We ran LAK on a Mo vacancy in a stack of amorphous Al2O3 between Mo(110) electrodes with 6.2 more O per nm² (4.4 Å into the electrode, measured from interface 1, bonded to 14×Mo, 8.9×10¹³/cm²) (remark: one site in one model; only its sign was checked against measurements) and found that its ΔΦe, positive for increasing effective work function is 0.01 eV.
When gaseous HfH(NMe2) (name: (dimethylamido)hydridohafnium) is calculated with ωB97X-D3(BJ), the Hirshfeld partial charge on hafnium is 0.36 e, the Hirshfeld partial charge on the terminal hydrogen bound to the central hafnium is -0.21 e and the Hirshfeld charge on the NMe2 ligand is -0.14 e.
When Mo(CO)6 adsorbed on a full inhibitor layer of trichloro(propyl)silane (bound by Si(nPr)Cl3 + H* → SiC3H7Cl2* + HCl; 2.7 per nm²) on amorphous Al₂O₃ film surface with an areal OH density of 7.2/nm² (1.11 nm² surface unit cell, gas-phase pressure of 10 Pa) is calculated with transition-state theory on ωB97M-V//r2SCAN+rVV10 (remark: not checked against measurements; one patch of a glass that a learned potential made; the slab has a lower form; with estimated vibrations), the log10 of the equilibrium site occupancy (fraction of sites) by the intact molecule at 250 °C, neglecting reactions is -5.6.
When a Zn atom (bonded to 4 O; 3.75 Å from the defect) at interstitial H (charge +1; as a hydroxyl; nearest metals Ga at 2.4 Å, Zn at 2.6 Å, In at 2.6 Å, Ga at 3.1 Å and Ga at 3.5 Å) in amorphous In-Ga-Zn oxide (In:Ga:Zn = 1:1:4) is calculated with r²SCAN (remark: not checked against measurements; a learned potential made the glass; without the cell's charged background, about 0.2 eV higher per unit of positive charge; with the core hole its sign may differ), the initial-state ΔBE(Zn 1s) vs. the Zn mean in the defect-free film is -0.37 eV and the initial-state Zn 1s core-level shift (CLS) from the same atom's binding energy in the pristine structure is 0.05 eV.
When the point defect Ir_Si in alpha-quartz SiO₂ (P3₂21) (M_tot = 1 μ_B at q = +2, M_tot = 0 μ_B at q = +1) is calculated with HISS, the mass-weighted displacement ΔQ between charge states +2 and +1 is 4.03 amu^½ Å and the maximum displacement of any atom between the q = +2 and q = +1 geometries is 0.33 angstrom.
We ran r2SCAN+rVV10 on an N dangling bond (backed by two Si) near the interface of Si3N4 on the polar faces of Al0.25Ga0.75N (3.3 Å into the amorphous Si3N4 from interface 2, the N face, (000-1), of Al0.25Ga0.75N against Si3N4, total charge 0, reaction: N• + H2 → N-H + H) (remark: one path at one site in one model; the released atom ends up bonded, not free; more than one step, with one saddle converged; the reactants have a lower arrangement; not checked against measurements) and found that its forward activation energy is 0.39 eV.
We ran B2GP-PLYP-D3(BJ)//ωB97X-D3(BJ) on the gas-phase dissociative electron attachment e⁻ + Hdmap → CH3CH(CH2)OH + NMe2⁻ (parent molecule: 1-dimethylamino-2-propanol) (remark: not checked against measurements) and found that its thermodynamic threshold (T = 0 K) is 2.90 eV.
When the Σ51 (117)[1-10] symmetric tilt grain boundary in bcc W is calculated with r²SCAN (remark: this method missed its lab check), the GBE is 2.703 J/m^2 and the Vxs/A is 0.32 angstrom.
We ran RPBE//r2SCAN+rVV10 on the etch step CH2F2(g) → CH2F (on 1 Mg and 1 O) + F (on 1 Mg) (CH2F2 breaking its C-F bond) on clean MgO(100) surface (A_cell = 1.41 nm²) (remark: not checked against measurements) and found that its E_ads = E(surface + reactant) − E(surface) − E(reactant) is 0.15 eV and its energy of reaction (infinitely separated reactants to product) is 0.04 eV.
When an isolated pair of neutral Ca and W atoms (lowest electronic state found, relative to the separate atoms) is calculated with scalar-relativistic CCSD(T) (remark: not checked against measurements), the interaction energy ΔE_int at 0.45 Å is 2704.7 eV, the interaction energy ΔE_int at 0.5 Å is 1937.6 eV, the interaction energy ΔE_int at 0.6 Å is 1066.6 eV, the interaction energy ΔE_int at 0.7 Å is 622.0 eV, the interaction energy ΔE_int at 0.8 Å is 370.4 eV and the interaction energy ΔE_int at 0.9 Å is 226.2 eV.
When a Ga atom (bonded to 5 O at 1.86 to 2.00 Å) in am-InGaZnO₄ (quenched, defect-free, sample ID 5) is calculated with HSE06 on r2SCAN geometries (remark: such values missed their lab check; a learned potential made the glass), the nuclear quadrupole coupling constant C_Q of ⁷¹Ga is 25.2 MHz.
When the gas-phase reaction of IrF₆ with HN(CH₃)₂ to form Ir(N(CH₃)₂)F₅ by proton transfer and HF elimination is calculated with ωB97X-D3(BJ) (remark: spin-contaminated), the ΔS‡ (298 K, 1 bar, doublet path, vs. separated reactants) is -132.2 J/(mol K) and the ΔZPE‡ (doublet, relative to separated reactants) is -9.3 kJ mol⁻¹.
We ran r2SCAN ΔSCF on an O atom (neighbours Ga at 1.87 Å (which has 4 O), Ga at 1.90 Å (4 O), Zn at 2.10 Å (4 O), In at 2.38 Å (5 O); 2.35 Å from the defect) at interstitial H (charge -1; as H on metal; nearest metals In at 1.9 Å, In at 1.9 Å, Ga at 2.8 Å, Ga at 2.9 Å and In at 3.2 Å) in amorphous indium gallium zinc oxide with an atomic ratio of In:Ga:Zn = 4:2:3 (remark: not checked against measurements; a learned potential made the glass; usually not the lowest form at this charge; without the cell's charged background, about 0.2 eV higher per unit of positive charge) and found that its EB(O 1s) − ⟨EB(O 1s, defect-free film)⟩ is 0.21 eV.
When the third transition state in the aqueous cleavage of the Si-Si bond of Si(OH)3-SiH2OH (a cluster model of silicon) by water (3 further explicit waters, in pure water, associative path; at this point: Si-Si breaks and H transfer) is calculated with B3LYP-D4/C-PCM, the Si-Si bond distance (bond to the leaving group) is 3.027 angstrom and the imaginary frequency magnitude is 168 cm^-1.
When the elementary step RhCl₂* + H* → RhCl* + HCl* on Al/Rh-terminated RhAl(110) is calculated with rev-vdW-DF2 (remark: this method puts whole depositions too far uphill), the energy of reaction with all species adsorbed separately is 1.73 eV.
When chain-C6(ad) → CCCCC(ad) + C(ad) on ruthenium (101̄5) (chain-C6: a chain of bare carbon atoms) is calculated with harmonic transition-state theory on optB88-vdW//rev-vdW-DF2 (remark: the same calculation in rev-vdW-DF2 missed its lab check on barriers), the log10 of the forward rate constant in s⁻¹ at 200 °C is 1.0, the log10 of the forward rate constant in s⁻¹ at 300 °C is 3.1, the log10 of the forward rate constant in s⁻¹ at 400 °C is 4.6 and the log₁₀(k_−1/s⁻¹), reverse step, per site with θ = 1 for each reacting adsorbate, T = 300 °C is 2.7.